First-principles data

Task: estimate the DFT (r2SCAN) result for the CuNiPdLa₂ (110) surface (P2₁/m) (14.1 Å thick).
Answer: workfunction 2.81 eV

Q: What does WC give for a thin (100)-oriented layer of Rh₂Ge (t ≈ 11 Å, outermost Rh atoms replaced with Co)?
A: The net spin moment is 0.18 μB per atom.

Task: estimate the DFT (r2SCAN) result for the SnTi₂N (112̄0) surface (R3m) (4.6 Å thick).
Answer: workfunction 3.44 eV

Q: What does PBEsol+D3 give for a neutral bromine vacancy defect (v(Br)) (2-fold site) in tellurium tetrabromide (TeBr₄) (C2/c) (supercell of 30 atoms)?
A: The cell spin magnetic moment is 1 Bohr magnetons and the largest local spin magnetic moment μ_spin is 0.246 Bohr magnetons.